Calculated properties

[r²SCAN+rVV10] a-MoO3 surface (4.1 OH nm⁻²) representing the native oxide of molybdenum, reaction O-H* + MoCl5 → O-MoCl4* + HCl at a full inhibitor layer of ethanol (bound by EtOH + OH* → C2H5O* + H2O; 3.4 per nm²), less one molecule per cell,, 1.46 nm² cell (remark: not checked against measurements; one patch of a glass that a learned potential made): energy of the adsorbed products relative to the separated reactants = -0.94 eV
[r²SCAN+rVV10] W(110) bearing 8.0 terrace F per nm², etch step *WOF3 + *F → WOF4(g) (the W is an adatom, and takes F from the terrace), 1.13 nm² cell (remark: not checked against measurements): E_rxn to the isolated products = 3.94 eV, energy of reaction to the adsorbed products, desorption energy not included = 0.87 eV, product desorption energy = 3.07 eV
[optB88-vdW//rev-vdW-DF2] the reaction Ta(NH2)Br5* → Ta(NH)Br5* + H* on N-terminated ε-TaN(10-11) (remark: this method puts whole depositions too far uphill): reaction energy at infinite separation of the adsorbed species = -1.60 eV
[rev-vdW-DF2] elementary step CH3C(CH2)CC(CH2)CH3* + * → CH3C(CH)CC(CH2)CH3* + H* on Ru(10-11) (remark: not checked against measurements): reaction energy at infinite separation of the adsorbed species = -0.51 eV
[r²SCAN+rVV10//rev-vdW-DF2] reaction dmap* + N2H4* → Hdmap* + NH2NH* on Cu(111), Hdmap: 1-dimethylamino-2-propanol, dmap: 1-dimethylamino-2-propoxide (remark: not checked against measurements): reaction energy at infinite separation of the adsorbed species = 0.45 eV
[rev-vdW-DF2] conversion of cyclo[CH(SiCl3)CHCHCHCH]* to cyclo[CH(SiCl2)CHCHCHCH]* + Cl* over RhSi(011) (MnP prototype, Si-terminated, axes b < a < c) (remark: not checked against measurements): reaction energy at infinite separation of the adsorbed species = -1.62 eV
[r²SCAN+rVV10//rev-vdW-DF2] CH3CC(a) → CH2CC(a) + H(a) on the Al-terminated (100) face of RuAl (remark: not checked against measurements): reaction energy at infinite separation of the adsorbed species = 0.48 eV
[rev-vdW-DF2] elementary step CHCHCHCH(CH)O* + * → CHCHCHCH(C)O* + H* on Mo(111) (remark: not checked against measurements): reaction energy at infinite separation of the adsorbed species = -0.66 eV
[optB88-vdW//rev-vdW-DF2] elementary step *RuCl2(CO)3 + *SiCl3 → *RuCl(CO)3 + *SiCl4 on the Ru–Si-terminated RuSi(110) surface (CsCl structure) (remark: this method puts whole depositions too far uphill): reaction energy at infinite separation of the adsorbed species = 0.83 eV
[r²SCAN+rVV10//rev-vdW-DF2] dissociation of Mo(NH)F* into MoF* and NH* on Mo/N-terminated β-Mo2N(001) (remark: this method puts whole depositions too far uphill): reaction energy at infinite separation of the adsorbed species = 0.64 eV
[r²SCAN+rVV10] otherwise clean Si(001)-2×1 in which one As atom sits in the nearest like top site that has no bond to the site, reaction H* + H* → H2(g) (recombinative desorption) at neighbouring atoms of two dimers in one row (Si-H and Si-H), 2.36 nm² cell (remark: not checked against measurements; a bare dimer is flat rather than buckled in some state): energy of reaction to the separated products = 2.03 eV, E_rxn, adsorbed final state, no desorption = 2.14 eV
[rev-vdW-DF2//r²SCAN+rVV10] GaN(10-10), with one OH on each top Ga and one H on each top N, etch step *Ga + *OH + HI(g) → *Ga-I + H2O(g) (HI turning OH into H2O), 0.99 nm² cell (remark: not checked against measurements): reaction energy from separated reactants to separated products = -0.67 eV
[RPBE//rev-vdW-DF2] reaction SiCl2OCH(CH2N(CH3)2)(CH3)* → SiClOCH(CH2N(CH3)2)(CH3)* + Cl* on Ni/Si-terminated NiSi(010) (axes b < a < c) (remark: not checked against measurements; the surface itself rearranges): reaction energy at infinite separation of the adsorbed species = 0.19 eV
[ωB97M-V//r²SCAN+rVV10] a-SiO2 with a surface OH coverage of 4.1 per nm², reaction [C4H10O3P]* + Ru(chd)(CO)3 → [C4H10O3P]Ru(chd)(CO)2* + CO (Ru(chd)(CO)3 = tricarbonyl(1,3-cyclohexadiene)ruthenium) at a full inhibitor layer of butylphosphonic acid (bound by BuPO3H2 + OH* → PC4H10O3* + H2O; 3.4 per nm²), less one molecule per cell,, 1.45 nm² cell (remark: not checked against measurements; one patch of a glass that a learned potential made; the slab has a lower form): energy of the adsorbed products relative to the separated reactants = 0.27 eV, reaction energy from the separated reactants to the separated products = 0.49 eV
[HSE06-D3(BJ)//r²SCAN+rVV10] β-Si3N4(0001) with surface group densities of 6.0 nm⁻² (OH) and 6.0 nm⁻² (NH), reaction Mo(CO)6 → Mo(CO)5* + CO, 1.50 nm² cell (remark: not checked against measurements; the slab has a lower form): energy of the adsorbed products relative to the separated reactants = 0.38 eV, reaction energy from the separated reactants to the separated products = 0.47 eV, desorption energy of the gaseous by-product = 0.09 eV
[ωB97M-V//r²SCAN+rVV10] a-HfO2 with a surface OH coverage of 6.7 per nm², reaction O-H* + Ru(EtCp)2 → O-Ru(EtCp)* + EtCpH (Ru(EtCp)2 = bis(ethylcyclopentadienyl)ruthenium) at a full inhibitor layer of aniline (bound by aniline + OH* → C6H6N* + H2O; 4.2 per nm²), less one molecule per cell,, 1.19 nm² cell (remark: not checked against measurements; one patch of a glass that a learned potential made): energy of the adsorbed products relative to the separated reactants = 0.71 eV, reaction energy from the separated reactants to the separated products = 1.60 eV